Calculated properties

We ran DFT (r2SCAN) on hexagonal MoP (30-31) and found that its E_surf is 2.29 J/m^2.

We ran r2SCAN+rVV10 on the (10-1) surface of Na2CoIrS4 (P2/m) (no spin) and found that its E_surf is 0.79 J/m^2.

We ran r2SCAN+rVV10 on LaNiSb2 (101) (P4/nmm) (no spin) and found that its E_surf is 0.93 J/m^2.

We ran DFT (r2SCAN) on AcPdGe2 (001) (Immm) and found that its E_surf is 0.97 J/m^2.

When the (210) surface of BaSrZr2O6 (Fm-3m) is calculated with r2SCAN+rVV10, the E_surf is 1.60 J/m^2.

When BaIrGe3 (100) (I4mm) is calculated with r2SCAN+rVV10, the E_surf is 1.07 J/m^2.

We ran DFT (r2SCAN) on YMgSi (110) (I4/mmm) and found that its E_surf is 1.12 J/m^2.

When the (01-18) surface of η-Hf3N2 (R-3m) is calculated with DFT (r2SCAN), the E_surf is 2.22 J/m^2.

We ran DFT (r2SCAN) on the (213) surface of YNi2B2C (I4/mmm) (no spin) and found that its E_surf is 2.05 J/m^2.

When the (10-11) surface of ScB6S4 (R-3) is calculated with DFT (r2SCAN), the E_surf is 0.70 J/m^2.

We ran DFT (r2SCAN) on CaCu2Si2 (103) (I4/mmm) and found that its E_surf is 1.19 J/m^2.

We ran DFT (r2SCAN) on the (10-11) surface of ZnAl2Rh2O7 (R3m) (remark: may be polar) and found that its E_surf is 2.05 J/m^2.

We ran DFT-PBE on CsIr2GaSi (001) (I4mm) (another cut) and found that its E_surf is 0.36 J/m^2.

We ran r2SCAN+rVV10 on Y3Rh2 (10-11) (R-3) and found that its E_surf is 1.21 J/m^2.

When the (001) surface of V2Au6AlC (P2/m) (another cut) is calculated with DFT (r2SCAN), the E_surf is 0.86 J/m^2.

When LaThTc4 (0001) (P-3m1) (another cut) is calculated with DFT-PBE, the E_surf is 1.20 J/m^2.

We ran DFT (r2SCAN) on Ba2PdBi (311) (Fm-3m) (remark: perhaps lowered by a distortion) and found that its E_surf is 0.27 J/m^2.

When the (011) surface of MgCoGa2 (Pnma) (no spin) is calculated with DFT (r2SCAN), the E_surf is 1.25 J/m^2.

When the (10-17) surface of Nd3YTi4O14 (R-3m) is calculated with DFT (r2SCAN), the E_surf is 1.17 J/m^2.

When NaCl-type HgTe (311) is calculated with DFT-PBE, the E_surf is 0.11 J/m^2.

We ran r2SCAN+rVV10 on KHF2 (201) (Pnnm) and found that its E_surf is 0.27 J/m^2.

We ran DFT (r2SCAN) on Ba2PtAg (111) (Fm-3m) and found that its E_surf is 0.53 J/m^2.

We ran DFT (r2SCAN) on α-Ga2O3 (10-11) (R-3c) and found that its E_surf is 1.62 J/m^2.

We ran DFT (r2SCAN) on Chevrel phase MgMo6S8 (21-31) (remark: perhaps lowered by a distortion) and found that its E_surf is 0.47 J/m^2.